Computed values

Crystal  Symmetry  System  Method  Remark  Result
rhombohedral Ba2CuGa  R3m  (0001) facet  DFT-r2SCAN  on (0001), next to Ba  kinetic barrier to dissociation of surface-bound NH3 with the r2SCAN meta-GGA 0.87 eV; ΔE‡_diss from NH3(g) (r²SCAN) 0.39 eV; ETS for NH3 dissociation in r2SCAN 0.395 eV
tetragonal LiYSc2Te4  I4/mmm  (1 0 0) facet  DFT-r2SCAN  on (100), N next to Sc, H to Sc and Te  kinetic barrier to dissociation of surface-bound NH3 with the r2SCAN meta-GGA 2.09 eV; ΔE‡_diss from NH3(g) (r²SCAN) 1.01 eV; ETS for NH3 dissociation in r2SCAN 1.011 eV
Sc4Ge3  I-43d  (100) surface  DFT-r2SCAN  on the second side of (100), N next to Sc, H to Ge and Sc  kinetic barrier to dissociation of surface-bound NH3 with the r2SCAN meta-GGA 0.88 eV; energy of dissociatively adsorbed NH3 with adjacent fragments, using the r²SCAN functional -1.73 eV; ETS for NH3 dissociation in r2SCAN -0.529 eV
Sc3SiS2  Immm  (010) surface  DFT-r2SCAN  on (010), N next to Sc, H to Sc and Si  kinetic barrier to dissociation of surface-bound NH3 with the r2SCAN meta-GGA 1.16 eV; ΔE‡_diss from NH3(g) (r²SCAN) 0.21 eV; energy of dissociatively adsorbed NH3 with adjacent fragments, using the r²SCAN functional -0.17 eV; ETS for NH3 dissociation in r2SCAN 0.213 eV